At the r2SCAN+rVV10 level, dicobalt hexacarbonyl tert-butylacetylene adsorbed on amorphous HfO2 with 6.7 OH per nm² (coverage 0.42 per nm², intact) (remark: one small patch, and a learned potential made the glass) shows a net Bader charge on the adsorbate of -0.02 e and a vacuum level shift on adsorption of 0.09 eV.

At the rev-vdW-DF2 level, SiCl2I on Si-terminated hexagonal MoSi2(10-11) (remark: the surface itself rearranges; some starts fell apart, so it may be short-lived) shows a net Bader charge on the adsorbate of -0.34 e, a work function change on adsorption (one adsorbate per 1.07 nm²) of -0.24 eV and a highest harmonic wavenumber of the adsorbate of 518 cm-1.

According to r2SCAN+rVV10, Ru(EtCp)2 adsorbed on Si0.5Ge0.5(100)-(2×1), with one H on each dimer atom (coverage 0.82 per nm², intact) (remark: one random arrangement of the alloy) has a net Bader charge on the adsorbate of 0.00 e and a vacuum level shift on adsorption of -0.28 eV.

According to rev-vdW-DF2, dmap adsorbed on Ni/Si-terminated NiSi(010) (axes b < a < c) (dmap: 1-dimethylamino-2-propoxide) has a net Bader charge on the adsorbate of -0.83 e, a work function change on adsorption (one adsorbate per 1.16 nm²) of -1.39 eV and a highest harmonic wavenumber of the adsorbate of 3047 cm-1.